At the r2SCAN+U level, NiSn(BO3)2 (#148) shows a thermal-conductivity-weighted median phonon mean free path Λ50 at 300 K (Boltzmann transport, r2SCAN with Hubbard U) of 66.3 nm, a relative weight of four-phonon processes in the scattering of heat-conducting phonons at 300 K (r2SCAN+U Boltzmann transport) of 3.3 % and an increase in κL for isotopically pure versus natural material at 300 K in r2SCAN+U of 4.3 %.